HfF<sub>4</sub>(100) with an extra HfF<sub>4</sub> formula unit, ligand transfer F* + AlCl(CH3)2 → CH3* + AlFCl(CH3), which hands CH3 to the added Hf atom (originally bonded to 6 F), periodic surface cell, 1.52 nm² in area by rev-vdW-DF2//r2SCAN+rVV10 (remark: r2SCAN+rVV10 missed its lab check on barriers; a higher saddle may lie on the way; the barrier may be largely the molecule's release from another site) => activation energy from the adsorbed state 0.96 eV, relative energy of the transition state, with the separated reactants as zero -0.54 eV, reverse barrier from the adsorbed products 0.37 eV, overall barrier height with desorption, max(E<sub>j</sub> − E<sub>i</sub>) for state j after state i 1.89 eV
gaseous 2-dimethylaminoethanol (Hdmae), C atom (bonded to 2 H, N and C), isolated, in vacuum by r2SCAN on r2SCAN+rVV10 geometries => Bader charge on C in the ground state 0.38 e, Bader charge on core-ionised C, counting the hole's positive charge -0.75 e
otherwise H-covered Si(001)-2×1, reaction Ge2H6(g) → GeH3* + GeH3* (dissociative adsorption; GeH3 goes to the Ge atom and GeH3 to the Si atom) at neighbouring atoms of two dimers in one row (bare Si and bare Ge), 2.36 nm² cell by transition-state theory on HSE06-D3(BJ)//r2SCAN+rVV10 (remark: r2SCAN+rVV10 missed its lab check on barriers) => log10[k(800 °C)/s⁻¹], starting from the adsorbed state 9.5, log10[k(1000 °C)/s⁻¹], starting from the adsorbed state 9.9
gaseous GeH3(NEtMe)⁺, doublet, cation of: (ethylmethylamino)germane by ωB97X-D3(BJ) => distance between the central Ge atom and a coordinating H atom 1.524 Å, distance between Ge and N 1.946 Å, smallest angle between two Ge–H bonds at the same Ge atom 115 deg, maximum bond angle θ(H-Ge-H) 116 deg, θ<sub>min</sub>(H–Ge–N) 102 deg, largest angle subtended at Ge by H and N 103 deg
one tantalum atom on a suspended hexagonal BN single layer with one boron monovacancy, in its adsorbed configuration by r2SCAN+rVV10 => QTAIM charge of Ta 1.60 e, m<sub>Hirshfeld</sub>(Ta) 1.71 μB, net spin magnetization 2 μB, shortest Ta–N interatomic distance 1.94 Å
monoclinic HfO<sub>2</sub> (space group P2<sub>1</sub>/c), N–N defect pair (NO–NO), charge +2, spin 1, on the O site with 3 Hf at a mean 2.08 Å and the O site with 3 Hf at a mean 2.08 Å, about C1 symmetry, nucleus: O with 4 Hf at 2.12 to 2.33 Å, 2.85 Å from the atom with the most spin by PBEsol on HSE06 geometries => ¹⁷O Fermi contact term -1.57 MHz, ¹⁷O anisotropic hfi parameter (A∥ − a)/2 -1.24 MHz, quadrupolar coupling constant χ of oxygen-17 -0.46 MHz, Voronoi spin population of the atom 0.020 electrons
adlayer of EtCp on Ir(111), slab area 1.61 × 10⁻¹⁴ cm² per cell by r2SCAN+rVV10//rev-vdW-DF2 (remark: not checked against measurements; a forced packing, past saturation) => ΔE<sub>f</sub> per adsorbate at 4.3 nm^-2 vs. CH<sub>4</sub>(g) and H<sub>2</sub>(g), mean 7.05 eV
freestanding monolayer 2H-MoSe<sub>2</sub> with OH at the Se site by r2SCAN+rVV10 (remark: a lower bound, as the guest's own compounds aren't counted; not checked against measurements) => ΔH<sub>f</sub> of the neutral defect, Mo-rich, O referenced to O<sub>2</sub> gas and H to H<sub>2</sub> gas -1.65 eV, ΔH<sub>f</sub> of the neutral defect, Se-rich, O referenced to O<sub>2</sub> gas and H to H<sub>2</sub> gas -0.62 eV